{"formula": "Au3 In1 Pd5 Sn1", "sg": "C2/m, no. 12", "xc": "r2SCAN", "density [g/cm³]": 13.58, "energy above competing phases [meV/atom]": 12, "cohesive energy [eV/atom]": 4.02, "states at Fermi level [per eV per atom]": 0.18}
{"formula": "Ga1 In1 N2", "sg": "C2, no. 5", "xc": "r2SCAN", "density [g/cm³]": 6.61, "energy above competing phases [meV/atom]": 50, "cohesive energy [eV/atom]": 4.03}